formula; symmetry; system; functional; remark; result
amorphous In-Ga-Zn-O (In:Ga:Zn = 5:1:6); -; "O atom (bonded to 4 In; 3.85 Å from the defect) at an O vacancy holding one H (charge -1; as H on metal; the missing O was bonded to 2 In and 2 Zn; nearest metals Zn at 1.8 Å, In at 1.9 Å, In at 1.9 Å, Zn at 2.5 Å and Zn at 3.1 Å)"; r2SCAN meta-GGA; "not checked against measurements; a learned potential made the glass; the structure isn't a minimum in HSE06; metals trap two of the electrons, and in HSE06 such forms are almost never as stable as charge +1; without the cell's charged background, about 0.2 eV higher per unit of positive charge; with the core hole its sign may differ"; "initial-state O 1s core-level binding energy shift relative to the O average in the defect-free film 0.83 eV; initial-state O 1s core-level binding energy shift relative to the same atom in the defect-free structure 0.17 eV"
reaction MoCp(CO)2(NO)(g) + 1/2 CH3CH(CH3)OH(g) → Mo(s) + 1/2 CpH(g) + 1/2 CH3C(CH3)O(g) + 5/8 CH2CHCCH(g) + 3/2 CO2(g) + 1/2 HCN(g) + 1/4 N2(g); -; -; CCSD(T) with measured sublimation enthalpies; -; change in enthalpy on reaction, ΔH, at 298 K -0.29 eV
amorphous In2O3; -; "O atom (neighbours In at 2.09 Å (which has 6 O), In at 2.09 Å (6 O), In at 2.11 Å (5 O); 3.87 Å from the defect) at an O vacancy holding one H (charge -1; as H on metal; the missing O was bonded to 3 In; nearest metals In at 1.7 Å, In at 1.9 Å, In at 2.2 Å, In at 3.3 Å and In at 3.7 Å)"; HSE06 ΔSCF on r²SCAN geometries; "not checked against measurements; a learned potential made the glass; the structure isn't a minimum in HSE06; it may ionize in a larger cell; metals trap two of the electrons, and in HSE06 such forms are almost never as stable as charge +1; without the cell's charged background, about 0.2 eV higher per unit of positive charge"; ΔEB(O 1s) with respect to the pristine-film O average -0.54 eV
an O vacancy near the interface of SiO2 on Si0.5Ge0.5(001) strained to Si; -; 0.9 Å into the Si0.5Ge0.5 from interface 1, total charge 0, reaction: Si-Si + HF → Si-F + H-Si; r2SCAN meta-GGA; "one path at one site in one model; the reactants have a lower arrangement; not checked against measurements"; initial-state energy, EIS, with the lone neutral site and HF in the gas phase as the energy zero -0.03 eV
h-BN-like ZnO with 2.08% Ce and 2.08% compensating vacancies on the cation sublattice, constrained to be planar; -; zero external stress, random alloy modelled by one Zn46CeO48 SQS; HSE06 on r²SCAN+rVV10 geometries; not checked against measurements; "ΔE_VBM with respect to the wurtzite phase (aligned at anion sites) -0.09 eV; ΔEc relative to wurtzite (anion-aligned) 0.04 eV"
amorphous In-Ga-Zn-O (In:Ga:Zn = 3:2:1); -; "O atom (bonded to 2 In and 2 Ga; 2.74 Å from the defect) at an O vacancy holding two H (charge 0; as two H on metals; the missing O was bonded to 1 In, 1 Ga and 1 Zn; nearest metals Ga at 1.8 Å, Zn at 1.9 Å, In at 2.2 Å, Ga at 3.2 Å and Ga at 3.5 Å)"; r2SCAN meta-GGA; "such values missed their lab check; a learned potential made the glass"; "¹⁷O quadrupolar coupling constant C_Q 2.39 MHz; EFG asymmetry parameter η 0.48"
otherwise clean GaAs(111)A with the 2×2 reconstruction; -; reaction Cl* + H* → HCl(g) (recombinative desorption) at two bonded surface atoms (Ga-Cl and As-H), surface supercell of 1.66 nm²; r²SCAN+rVV10; -; "ZPE contribution to the activation energy -0.09 eV; ΔZPE of reaction (to separated products) -0.05 eV"
AlN; -; Ti atom occupying an Al lattice site, charge 0, spin 1/2, about Cs symmetry, nucleus: Al with 4 N at 1.87 to 1.90 Å, 3.13 Å from the atom with the most spin, mean of 2 alike; DD-PBE0 on HSE06 geometries; the sign means little, as η is near 1; ²⁷Al quadrupolar coupling constant -1.71 MHz
freestanding Hf0.5Zr0.5O2 membrane with (001) faces and 6 cation layers, derived from the monoclinic P21/c polymorph; -; layer-ordered Hf/Zr, (2×1) surface cell, no adsorbates, 2 Nd on Hf sites with 1 O vacancy per 53 Å² cell, dopants in the middle layers; r²SCAN+rVV10; not checked against measurements; "average bond-vector distortion on doping, cation layer 1 counted from the higher-vacuum-level face of the undoped film 0.22 Å; average bond-vector distortion on doping, cation layer 2 counted from the higher-vacuum-level face of the undoped film 0.54 Å; average bond-vector distortion on doping, cation layer 3 counted from the higher-vacuum-level face of the undoped film 0.60 Å; average bond-vector distortion on doping, cation layer 4 counted from the higher-vacuum-level face of the undoped film 0.20 Å; average bond-vector distortion on doping, cation layer 5 counted from the higher-vacuum-level face of the undoped film 0.08 Å; average bond-vector distortion on doping, cation layer 6 counted from the higher-vacuum-level face of the undoped film 0.04 Å"
beta-Ga2O3; C2/m; Zn on Ga's site, on the Ga site with 4 O neighbours at a mean 1.84 Å, net spin 2 μB at charge +1 and 1 μB at charge 0, in a metastable form at charge 0; DD-r²SCAN; "the host also self-traps holes; such values missed their lab check"; "Eem^vert (h⁺ capture, initial q = 0) 0.24 eV; vertical optical ionization energy, hole to the valence band, initial charge state +1 2.87 eV"
Ar at the Σ3 (111)[1-10] symmetric tilt grain boundary in fcc Cu; -; one solute atom per 0.66 nm²; GGA-PBEsol; only its sign in r2SCAN was checked against measurements; Rice-Wang embrittlement energy per solute atom, signed negative for embrittlers and positive for cohesion enhancers, solute not redistributed after cleavage -4.94 eV
Mn_i (intralayer) in free-standing monolayer 2H-MoSe2; -; -; rev-vdW-DF2; "the same atoms are lower as another defect; such values missed their lab check"; "E(+1/0) - E_VBM 0.46 eV; E_CBM - E(+1/0) 1.03 eV; (+1/0) charge transition level relative to the vacuum level -5.07 eV"
tetragonal PbTiO3; P4mm; Ir on Ti's site; r²SCAN with HSE06 band edges; -; upper limit of the stable charge-state range 2 e
clean wz-ZnO(10-10) surface; -; "Cl atom (in Cl3Si; bonded to Si, and to Zn of the surface) of the adsorbed product of the step SiCl3* → SiCl2* + Cl* (earlier: Si2Cl6 dissociates at its bond to SiCl3; SiCl3 = trichlorosilyl), coverage 0.75 × 10¹⁴ cm⁻²"; r²SCAN ΔSCF on r²SCAN+rVV10 geometries; "not checked against measurements; the product may have lower forms"; "Cl 2p3/2 binding energy shift relative to Cl bonded to Si in gas-phase Si2Cl6 -1.82 eV; Cl 2p3/2 CLS in the initial-state approximation, relative to Cl bonded to Si in isolated Si2Cl6 molecules -0.36 eV; screening contribution to the Cl 2p3/2 binding energy shift with respect to Cl bound to Si in gaseous Si2Cl6 -1.46 eV"
amorphous In-Zn oxide (In:Zn = 1:1); -; "In atom (bonded to 4 O; 2.97 Å from the defect) at an O vacancy holding one H (charge +1; as H on metal; the missing O was bonded to 2 In and 2 Zn; nearest metals Zn at 1.9 Å, In at 2.1 Å, Zn at 2.6 Å, In at 3.0 Å and In at 3.6 Å)"; HSE06 on r²SCAN geometries; "such values missed their lab check, which had only other elements; a learned potential made the glass"; ¹¹⁵In C_Q -360 MHz
amorphous In-Ga oxide (In:Ga = 1:1); -; "In atom (bonded to 4 O and 1 H; to 5 O without the defect; 2.22 Å from the defect) at an O vacancy holding two H (charge +2; as one H on metal and a hydroxyl; the missing O was bonded to 2 In and 2 Ga; nearest metals Ga at 2.0 Å, In at 2.3 Å, Ga at 2.3 Å, In at 3.0 Å and In at 3.3 Å)"; LAK on r²SCAN geometries; "such values missed their lab check, which had only other elements; a learned potential made the glass; the sign means little, as η is near 1"; ¹¹⁵In C_Q 249 MHz